DFT results

Compound & Space group & System & Functional & Remark & Result \\
\hline
TiAlSi & P-62m, no. 189 & - & PET-OMAD-S (machine-learned potential) & - & bulk modulus 130 GPa \\
TaRh₂Al₃ & P4/mmm, no. 123 & - & PBEsol & - & volume 14 Å³/atom \\
RbKLaYO₄ & P2/m, no. 10 & - & HSE06 & - & highest zone-centre vibration of the computed cell 490.2 cm⁻¹; energy of mixing from K2LaYO4 and Rb2LaYO4 in the P2/m structure 0.232 meV/atom \\
Ti₂GeO & R3m, no. 160 & - & HSE06 & - & volume 13 Å³/atom \\
NbW₄Mo & P3m1, no. 156 & - & r²SCAN & - & resistivity from phonons at 300 K (in the basal plane) 4.455 μΩ cm; resistivity from phonons at 300 K (along c) 4.642 μΩ cm; electron-phonon coupling constant λ 0.226; electrons' mean free path at 300 K 21.50 nm \\
SrGe₄Se₂S₃ & Immm, no. 71 & - & vdW-DF2 & - & volume 26 Å³/atom \\
In₃GaS₂Se₄ & Cm, no. 8 & - & HISS & doubtful: it includes the strain energy of another functional's geometry & energy of mixing from In2SSe2 and Ga2SSe2 in the I41md structure -0.102 meV/atom \\
zinc blende SiGe & F-43m, no. 216 & +1% biaxial strain in the (111) plane & LDA & - & volume 22 Å³/atom \\